First-principles data

With DFT-PBEsol, we obtain for Hg on the Au site (Hg(Au)) in Bi₃AuCa₄ (P4/mmm, tetragonal) (substitution level 1/4) a density of electronic states g(E) within roughly 0.4 eV on either side of the Fermi level of 0.364 states/eV per atom. With DFT-PBEsol, we obtain for InCo₄Se₈ (I4̄m2, tetragonal) a density of electronic states g(E) within roughly 0.4 eV on either side of the Fermi level of 0.618 states/eV per atom.